Hf0.5Zr0.5O2 in the antipolar Pbca structure, dual-substituted on the cation sublattice with 6.25% Ca and 12.5% Ta, relaxed lattice parameters and positions (zero stress), one Hf13Zr13Ta4Ca2O64 SQS, no configurational averaging by r²SCAN+rVV10 -> mean Bader charge of Ta 3.03 e, mean Bader charge of Hf 2.73 e, mean Bader charge of Zr 2.69 e, mean Bader charge of Ca 1.58 e, mean Bader charge of O -1.34 e